Simulation summary

In2TeSe, sheet, isotropic in-plane strain of +2.25% by PET-OMat-S (machine-learned potential) => energy relative to the unstrained cell 6.934 meV/atom, mean in-plane stress, positive in tension 1.198 N/m
GaAl3P3As in R3m, uniaxial strain ∥ [0001]: +2.4% by MACE-MPA-0 (machine-learned potential) => energy relative to the unstrained cell 5.482 meV/atom, uniaxial stress, positive in tension 3.423 GPa
HfZr2TiO8 in Pm, -1.5% biaxial strain parallel to (001) by SevenNet-l3i5+D3(BJ) (machine-learned potential) => energy relative to the unstrained cell 0.252 meV/atom, mean in-plane stress, positive in tension -0.623 GPa
SnBiSbTe4, sheet, +1% in-plane uniaxial strain perpendicular to the shortest lattice vector by PET-OMat-S (machine-learned potential) => energy relative to the unstrained cell 0.438 meV/atom, uniaxial stress, positive in tension 0.562 N/m
Fe2Ni5 in C2/m, +3% biaxial strain parallel to (001) by MEAM (force field) => energy relative to the unstrained cell 15.92 meV/atom, mean in-plane stress, positive in tension 7.196 GPa
GeSiO4 in Cmmm, +1.5% (001) biaxial strain, out-of-plane dimension fixed by GGA-PBE => energy relative to the unstrained cell 5.473 meV/atom, mean in-plane stress, positive in tension 6.601 GPa
Ge3Si3N8 in P-6, +2.4% biaxial strain in the (0001) plane by GGA-PBEsol => energy relative to the unstrained cell 18.65 meV/atom, mean in-plane stress, positive in tension 10.66 GPa
In4TeSe2S in P3m1, -3.6% axial strain along [1-100] at fixed cross-section by PBE+D3(BJ) => energy relative to the unstrained cell 7.831 meV/atom, uniaxial stress, positive in tension -2.373 GPa